Calculated properties

G0W0@ωB97X-D3(BJ)//ωB97X-D3(BJ) predicts that gaseous InHMeCl (name: chlorohydrido(methyl)indium) (remark: not checked against measurements) has a BE of occupied level 2 (levels counted from the highest, degeneracies grouped) of 11.1 eV, a BE of occupied level 3 (levels counted from the highest, degeneracies grouped) of 11.2 eV, a BE of occupied level 4 (levels counted from the highest, degeneracies grouped) of 11.6 eV, a BE of occupied level 5 (levels counted from the highest, degeneracies grouped) of 14.4 eV, a BE of occupied level 6 (levels counted from the highest, degeneracies grouped) of 14.5 eV and a BE of occupied level 7 (levels counted from the highest, degeneracies grouped) of 22.3 eV.